Simulation summary

We ran HSE06 on CaBiO2I (I4mm, No. 107) and found that its computed lowest direct bandgap is 3.31 eV.